Simulation summary

DFT (r2SCAN) gives cerium nickel germanide (CeNiGe) [P63/mmc] an electrons per atom (filled shells, Ge 4s) of 1.3, a band centre from the valence band top (filled shells, Ge 4s) of -8.57 eV, an electrons per atom (filled shells, Ge 4p) of 3.0 and a band centre from the valence band top (filled shells, Ge 4p) of -2.35 eV.